First-principles data

Compound	Space group	Method	Remark	Maximum zone-center phonon frequency (no LO-TO splitting) [1/cm]
B2 titanium monoaluminide	Pm-3m, cubic	HSEsol	without LO-TO splitting	335
KRbTe	P4/nmm, tetragonal	DFT (PBEsol)	doubtful: two programs disagree under PBEsol; without LO-TO splitting	139